formula & space group & functional & remark & result \\
\hline
Be1 K1 P1 & #194 & PET-OMAD-S (machine-learned potential) & - & c44 22.65 GPa; ν_VRH 0.188; longitudinal wave speed c_L in a polycrystal 6.694 km/s; polycrystalline transverse sound velocity 4.149 km/s; Debye characteristic temperature from elastic data 499.4 K \\
Fe2 P1 Si1 Y1 & #107 & MACE-MPA-0 (machine-learned potential) & - & c44 95.63 GPa; ν_VRH 0.241; longitudinal wave speed c_L in a polycrystal 6.449 km/s; polycrystalline transverse sound velocity 3.765 km/s; Debye characteristic temperature from elastic data 511.3 K \\
Au1 Ta3 & #123 & PET-OMAD-S (machine-learned potential) & - & c44 81.64 GPa; ν_VRH 0.369; longitudinal wave speed c_L in a polycrystal 3.911 km/s; polycrystalline transverse sound velocity 1.780 km/s; Debye characteristic temperature from elastic data 230.6 K \\
W2HfMoS8 & P3m1 & rVV10 & - & c44 10.00 GPa; ν_VRH 0.272 \\
Mg1 Sr1 Zn5 & #119 & PET-MAD-S 1.6 (machine-learned potential) & - & c44 18.82 GPa; ν_VRH 0.279; longitudinal wave speed c_L in a polycrystal 4.034 km/s; polycrystalline transverse sound velocity 2.234 km/s; Debye characteristic temperature from elastic data 280.3 K \\
P1 Y1 Zn1 & #187 & SevenNet-0 (machine-learned potential) & - & c44 16.50 GPa; ν_VRH 0.424; longitudinal wave speed c_L in a polycrystal 4.059 km/s; polycrystalline transverse sound velocity 1.472 km/s; Debye characteristic temperature from elastic data 186.9 K \\
Ag1 Ga1 Hg2 S4 & #121 & DFT (LDA) & - & c44 25.79 GPa; ν_VRH 0.379; longitudinal wave speed c_L in a polycrystal 3.848 km/s; polycrystalline transverse sound velocity 1.701 km/s; Debye characteristic temperature from elastic data 202.3 K \\
B2 C2 Sr1 & #127 & DFT-PBEsol & - & c44 57.39 GPa; ν_VRH 0.215; longitudinal wave speed c_L in a polycrystal 8.260 km/s; polycrystalline transverse sound velocity 4.976 km/s; Debye characteristic temperature from elastic data 722.5 K \\
Ni2 P2 Sc1 & #164 & DFT (r2SCAN) & - & c44 66.74 GPa; ν_VRH 0.316; longitudinal wave speed c_L in a polycrystal 6.499 km/s; polycrystalline transverse sound velocity 3.372 km/s; Debye characteristic temperature from elastic data 462.5 K \\
C2 In1 S1 Ti4 & #187 & SevenNet-l3i5 (machine-learned potential) & - & c44 64.41 GPa; ν_VRH 0.282; longitudinal wave speed c_L in a polycrystal 6.750 km/s; polycrystalline transverse sound velocity 3.716 km/s; Debye characteristic temperature from elastic data 513.4 K \\
CdZn2SeTe2 & P3m1 & DFT-PBEsol & - & c44 17.38 GPa; ν_VRH 0.325; longitudinal wave speed c_L in a polycrystal 3.656 km/s; polycrystalline transverse sound velocity 1.862 km/s; Debye characteristic temperature from elastic data 204.5 K \\
In4 Pt3 & #166 & MACE-MPA-0 (machine-learned potential) & doubtful: the cell is unstable against strain in DFT & c44 22.00 GPa; ν_VRH 0.415; longitudinal wave speed c_L in a polycrystal 3.230 km/s; polycrystalline transverse sound velocity 1.231 km/s; Debye characteristic temperature from elastic data 153.1 K \\
Cs2K2BeSb2 & R-3m & DFT-PBEsol & - & c44 0.58 GPa \\
Ga1 Ge1 Rb1 & #194 & DFT-PBEsol & - & c44 12.53 GPa; ν_VRH 0.207; longitudinal wave speed c_L in a polycrystal 3.795 km/s; polycrystalline transverse sound velocity 2.306 km/s; Debye characteristic temperature from elastic data 245.9 K \\
Mg2 Si1 Sn1 Sr1 & #107 & DFT-PBEsol & - & c44 21.12 GPa; directionally averaged bare plasma frequency 3.182 eV; ω_p (basal plane) 3.186 eV; c-axis unscreened plasma energy 3.175 eV; directionally averaged resistivity–mean free path product 27.12 10⁻¹⁶ Ω m²; basal-plane ρλ 27.90 10⁻¹⁶ Ω m² \\
Ba2 Bi1 Rb2 Sb1 & #115 & PET-MAD-S 1.6 (machine-learned potential) & - & c44 8.00 GPa; ν_VRH 0.264; longitudinal wave speed c_L in a polycrystal 2.670 km/s; polycrystalline transverse sound velocity 1.512 km/s; Debye characteristic temperature from elastic data 135.6 K \\